Calculated properties

Calculations on CaAlTa2O6 [Pmmm] with r2SCANh yield a net moment of 0.00 μB/atom. Calculations on Cu$_{2}$Fe$_{2}$WS$_{5}$ [No. 2] with r2SCAN+rVV10 yield a net moment of 0.00 μB/atom. Calculations on CoTiW2S6 [P-62m] with r2SCAN+rVV10 yield a net moment of 0.29 μB/atom. Calculations on Na$_{2}$Ba$_{9}$Ni$_{4}$O$_{18}$ [No. 150] with DFT (r2SCAN) yield a net moment of 0.00 μB/atom. With DFT (r2SCAN), we obtain for SrSc2TiS6 [P212121] a net moment of 0.00 μB/atom. With r2SCAN+D4, we obtain for TeO2 [Fm-3m] a net moment of 0.00 μB/atom. Calculations on SrBiNbO$_{5}$ [No. 14] with r2SCAN+rVV10 yield a net moment of 0.00 μB/atom. Calculations on BaNiAlSi$_{2}$ [No. 62] with DFT (r2SCAN) yield a net moment of 0.00 μB/atom.